First-principles data

Compound  Symmetry  Case  Method  Result
CoNiAl2  P2/m, #10  -  DFT (PBEsol)  DOS within ~0.4 eV of EF 0.736 states/eV per atom; spin polarization near the Fermi level -26.84 %; largest atomic spin magnetic moment 0.596 μ_B
Cd2Zn3S3Te2  R3m, #160  Sb substitutional on Te (Sb(Te)) (site 2 of 2), 1 in 8  r2SCAN meta-GGA  substitution energy E_sub 1.5 eV
SnGeSe4  I-4  neutral Sn vacancy, under +0.8% of biaxial strain in the (001) plane, 30-atom cell  DFT (PBEsol)  mean radial shift ⟨Δr⟩ of the defect's first neighbours (negative if inward) -0.540 Å; displacement d_max of the most displaced host atom 1.623 Å
In7Sb7S7PTe13  R3, #146  -  r²SCAN+D3(BJ)  cell parameter a 10.79 Å; lattice parameter c 29.55 Å